First-principles data

crystal, space group, system, method, remark, result
polar orthorhombic (Pca21) ZrO2 with Ga on 6.25% of the cation sites and compensating vacancies on 1.56% of the O sites, -, "clamped to the polar phase's (001) plane at +2% biaxial strain, in its own lowest orientation, one quasi-random Zr30Ga2O63 cell", r2SCAN, not checked against measurements, ΔE relative to the polar Pca2_1 film -10.8 meV per formula unit
amorphous In-Ga-Zn-O (In:Ga:Zn = 1:3:2), -, "O atom (of a hydroxyl; neighbours Ga at 1.88 Å (which has 5 O), Zn at 1.96 Å (4 O); H at 1.002 Å; 1.0 Å from the defect) at interstitial H (charge +1; as a hydroxyl; nearest metals Zn at 2.3 Å, Ga at 2.3 Å, Zn at 2.8 Å, Ga at 2.9 Å and Ga at 3.0 Å)", r2SCAN ΔSCF, "a learned potential made the glass; includes a lasting rearrangement of the glass; without the cell's charged background, about 0.2 eV higher per unit of positive charge", ΔBE(O 1s) relative to the O mean in the defect-free film 1.10 eV
HCl-mediated Sn–O bond scission in aqueous Sn(OH)3-OSn(OH)2CH3 (a molecular model of a tin-oxo photoresist), -, "3 extra explicit H2O, [preassociated etchant] = 1 M, via initial coordination of the entering group to the metal", r2SCAN-D4/SMD//B3LYP-D4, "this method missed its lab check; the metal has fewer neighbors than in many solids, so may react far more easily than its film; the metal may hold too few waters; ωB97M-V's barriers on metals are below measured ones; forms with a further bridge, which can be much lower, were left out", common logarithm of the transition-state theory (TST) rate per bond per second with 1 molar pre-associated etchant at 25 °C 6.9
bare Ag(111), -, "O atom (in ClMoO2; bonded to Mo, and to Ag of the surface) of the adsorbed product of the step MoO2Cl2 → MoO2Cl* + Cl*, coverage 0.87 per nm²", r2SCAN+rVV10, the product may have lower forms, length of the O–Mo bond 1.71 Å; distance from adsorbate O to the bonded surface Ag atom 2.48 Å; vertical position with respect to the top non-H surface atom prior to adsorption 2.5 Å
orthorhombic antimony selenide, Pnma, "Sr substituting for Sb, at the 4c position, 6 × Se at ⟨d⟩ = 2.95 Å, Δμ = 0 for every species exchanged, relative to its elemental phase", HSE06, not checked against measurements, defect formation energy with E_F halfway between the VBM and CBM -3.66 eV; most stable charge state with the Fermi level at midgap -1 e; formation energy at the VBM for charge state +1 -3.69 eV; formation energy at the VBM for charge state -1 -2.94 eV
amorphous InGaO_x (In/Ga = 1/5), -, "O atom (neighbours Ga at 1.88 Å (which has 4 O), Ga at 1.88 Å (4 O), Ga at 1.94 Å (4 O)), quenched structure 5, no defects, broadening of 1 eV, energy axis shifted so the ZnO peak matches experiment", LAK with a full core hole on r2SCAN geometries, not checked against measurements; a learned potential made the glass, O K-edge absorption cross section at the 1st of 3 peaks 1.14 Mb; cross section at the 2nd of 3 maxima in the O K-edge NEXAFS 1.03 Mb; σ_abs at the 3rd of 3 O K-edge peaks 0.52 Mb
V_O in amorphous In-Ga-O (In:Ga = 1:1 at. ratio), -, site-averaged value, HISS, "a learned potential made the glass; not checked against measurements; some of its traps are shallow in r2SCAN, and may ionise in a larger cell", transition level ε(+2/0) measured down from the CBM -0.02 eV
Si_i near the SiO2/Si3N4 interface, -, "in a-Si3N4, 2.3 Å from interface 1, nearest neighbours 2 N (q = +2) and 1 N + 3 Si (q = -2)", TASK, one site in one model; includes a wider rearrangement of the stack; its rebonding leaves an atom further out short of a bond; the same calculation in HSE06 missed its lab check, U_eff = E(q+1) + E(q−1) − 2E(q) at q = 0 0.15 eV
ordered Hf0.5Zr0.5O2, Pc, "defect pair of an O vacancy and an interstitial H atom, O site, 1 Hf + 2 Zr neighbours at a mean 2.11 Å, net moment 0 μB at charge -1 and 1 μB at charge -2, metastable form at charge -1", HSE06, -, configuration coordinate displacement ΔQ for the -1/-2 transition 3.12 amu^½ Å; largest single-atom relaxation between charge states -1 and -2 0.24 Å
ferroelectric lithium tantalate, -, vanadium substituting for Li, HSE06, a charge may not be stable; less sure for a partly filled d or f shell; the host's gap is unsure; this method missed its lab check, transition level ε(+1/0) measured from the VBM 5.20 eV; transition level ε(+1/0) measured down from the CBM 0.23 eV
one Mn atom on free-standing monolayer 1H-MoSe2 with two neighbouring empty Se columns, -, -, rev-vdW-DF2 on r2SCAN+rVV10 geometries, the same calculation in r2SCAN+rVV10 missed its lab check; the path didn't fully converge, transition-state energy for penetration relative to the free atom -2.96 eV; relative energy of the pass-through transition state (zero: adatom on pristine sheet) -2.35 eV
"hydroxylated wurtzite ZnO(10-10), with 3.0 terminal OH, 3.0 bridging OH and 3.0 H2O per nm²", -, "C atom (in C6H18HfN3; bonded to 3 H and N; one of 6 alike) of the adsorbed product of the step O-H* + Hf(NMe2)4 → O-Hf(NMe2)3* + HNMe2, coverage 0.75 per nm²", r2SCAN ΔSCF on r2SCAN+rVV10 geometries, "its lab check passed, but had no case like this; the product may have lower forms", "E_B(C 1s) (adsorbate-free surface E_vac = 0, calibrated to one experimental line) 289.90 eV"
−3.0% biaxially strained clean GaAs(110), -, "neutral In atom on Ga's site, surface supercell of 1.27 nm²", r2SCAN+rVV10, this method missed its lab check, "E_seg (layer 6 → top layer), negative if favorable -0.28 eV; E(layer 2) − E(layer 6) -0.18 eV; subsurface segregation energy from layer 6 to layer 3, negative if favored -0.01 eV; segregation energy from layer 6 to layer 4, negative if favorable -0.01 eV"
BiSbTe3, P2/m, "Ag substituting for Bi, chemically ordered alloy", r2SCAN+rVV10, -, "r_min(Ag–Te), charge state q = -2 2.74 Å; Ag off-site displacement, q = -2 0.89 Å"
elementary step NH3* + I* ⟶ NH2* + HI* on I-precovered Mo(110) at 6.2 I per nm², -, A = 1.12 nm², harmonic transition-state theory on RPBE//rev-vdW-DF2, "the barrier may be too high, as the path starts above the reactants' lowest state", "log10 of the forward rate constant in site⁻¹ s⁻¹ at 200 °C and unit coverages -2.8; log10 of the forward rate constant in site⁻¹ s⁻¹ at 300 °C and unit coverages -0.1; log10 of the forward rate constant in site⁻¹ s⁻¹ at 400 °C and unit coverages 1.9; lg(k_rev/s⁻¹) at 300 °C, site-normalised, unit coverages 13.1"
C on N's site with added H near the interface of Si3N4 on the polar faces of GaN, -, "at a depth of 1.4 Å in GaN, measured from interface 1 between its Ga face (0001) and Si3N4", HSE06, one site in one model; its depth differs with its charge, total spin magnetisation in charge state 0 0.00 Bohr magnetons